As on Ga's site with added H near the interface of Al2O3 on As-terminated In0.5Ga0.5As(001), 8.3 Å into the In0.5Ga0.5As from interface 1, the upper As-terminated (001) face of In0.5Ga0.5As against Al2O3 by r2SCAN (remark: one site in one model; shallow levels aren't counted; the passivant doesn't stay bonded at the defect) => stable charge state q for E$_{F}$ anywhere in the In$_{0.5}$Ga$_{0.5}$As band gap 1 e